First-principles data

## clean Cu2O(111) surface, ordered monolayer of the sulfonic acid C12H26O3S (R-SO3H → RSO3* + H*, R = dodecyl, H* on a surface anion)
BEEF-vdW on rev-vdW-DF2 geometries results
remark: this kind of calculation missed its lab check; a non-stoichiometric surface may be more stable; at one density or more, not every molecule is bonded to the surface; at one density or more, protons moved, so the layer isn't quite the equation's product; at one density or more, includes a rearrangement of the surface
surface coverage giving the lowest energy per molecule, out of 3.23 and 4.84: 3.23 molecules/nm²

## (111) face of bare copper, ordered monolayer of the thiol C4H10S (R-SH → RS* + ½ H2, R = butyl)
optB88-vdW on rev-vdW-DF2 geometries results
remark: this kind of calculation missed its lab check; without the metal adatoms that real thiolates bind
surface density that minimises the energy per adsorbed molecule (3.64, 4.55 and 5.21 compared): 4.55 molecules/nm²

## pristine (-111) facet of monoclinic-phase ZrO2, ordered monolayer of the carboxylic acid C5H10O2 (R-COOH → RCOO* + H*, R = butyl, H* on a surface anion)
optB88-vdW on rev-vdW-DF2 geometries results
remark: this kind of calculation missed its lab check
surface coverage giving the lowest energy per molecule, out of 2.25 and 4.51: 2.25 molecules/nm²

## (0001) face of bare ruthenium, ordered monolayer of the alcohol C18H38O (R-OH → RO* + ½ H2, R = octadecyl)
r2SCAN+rVV10 on rev-vdW-DF2 geometries results
remark: this kind of calculation missed its lab check
surface density that minimises the energy per adsorbed molecule (3.97, 4.54 and 5.29 compared): 4.54 molecules/nm²

## clean anatase TiO2(101) surface, ordered monolayer of the carboxylic acid C19H38O2 (R-COOH → RCOO* + H*, R = octadecyl, H* on a surface anion)
optB88-vdW on rev-vdW-DF2 geometries results
remark: this kind of calculation missed its lab check
surface density that minimises the energy per adsorbed molecule (2.58, 3.45 and 5.17 compared): 3.45 molecules/nm²

## (111) face of bare iridium, ordered monolayer of the thiol C4H10S (R-SH → RS* + ½ H2, R = butyl)
r2SCAN+rVV10 on rev-vdW-DF2 geometries results
remark: this kind of calculation missed its lab check
surface density that minimises the energy per adsorbed molecule (3.93, 4.49 and 5.24 compared): 3.93 molecules/nm²

## (111) face of bare platinum, ordered monolayer of the thiol C6H6S (R-SH → RS* + ½ H2, R = phenyl)
rev-vdW-DF2 results
remark: this kind of calculation missed its lab check
surface density that minimises the energy per adsorbed molecule (3.75, 4.28 and 5 compared): 3.75 molecules/nm²

## (110) face of bare molybdenum, ordered monolayer of the phosphonic acid C6H7O3P (R-PO(OH)2 → RPO3* + H2, R = phenyl)
optB88-vdW on rev-vdW-DF2 geometries results
remark: this kind of calculation missed its lab check
surface density that minimises the energy per adsorbed molecule (3.58, 4.09 and 4.77 compared): 3.58 molecules/nm²

## adsorbate-free α-Al2O3(0001), ordered monolayer of the sulfonic acid C10H5F17O3S (R-SO3H → RSO3* + H*, R = 1H,1H,2H,2H-perfluorodecyl, H* on a surface anion)
optB88-vdW on rev-vdW-DF2 geometries results
remark: this kind of calculation missed its lab check; at one density or more, a surface atom has sunk, which raises the work function, and another form may be as low
surface density that minimises the energy per adsorbed molecule (2.04, 2.56 and 3.41 compared): 2.04 molecules/nm²

## α-SiO2(0001) (quartz) bearing 9.7 geminal Si-OH groups per nm², ordered monolayer of the aminosilane C15H35NOSi (O-H* + R-SiMe2(NMe2) → O-SiMe2R* + HNMe2, R = 11-hydroxyundecyl)
r2SCAN+rVV10 on rev-vdW-DF2 geometries results
remark: this kind of calculation missed its lab check
surface density that minimises the energy per adsorbed molecule (1.95, 2.44 and 3.25 compared): 1.95 molecules/nm²

## (111) face of bare silver, ordered monolayer of the thiol C12H10S (R-SH → RS* + ½ H2, R = biphenyl-4-yl)
rev-vdW-DF2 results
remark: this kind of calculation missed its lab check; without the metal adatoms that real thiolates bind
surface density that minimises the energy per adsorbed molecule (3.47, 3.97 and 4.63 compared): 3.47 molecules/nm²

## bare monoclinic HfO2(-111), ordered monolayer of the amine C10H6F17N (R-NH2 → RNH2*, R = 1H,1H,2H,2H-perfluorodecyl)
r2SCAN+rVV10 on rev-vdW-DF2 geometries results
remark: this kind of calculation missed its lab check
surface coverage giving the lowest energy per molecule, out of 2.29 and 3.44: 2.29 molecules/nm²